First-principles data

PBE run on ordered In1.5Al0.5O3 (R3, rhombohedral) finished: lowest ω_opt(Γ) (< 0 if imaginary) = 127.5 cm⁻¹, one-third of the trace of the high-frequency dielectric tensor = 4.664, direction-averaged n(0) = 2.160
PBEsol run on LiI (Fm-3m) finished: static dielectric constant ε0 = 14.0; vs measured: static permittivity 16.85
PET-OMAD-S (machine-learned potential) run on Ga2InP3 (R3, rhombohedral) finished: mean atomic volume = 21.8 Å^3/atom
Stillinger-Weber (force field) run on ZnHg2Te3 (Imm2, orthorhombic), +0.75% equibiaxial strain in (010) (remark: without LO-TO splitting) finished: maximum zone-center phonon frequency (no LO-TO splitting) = 257 cm⁻¹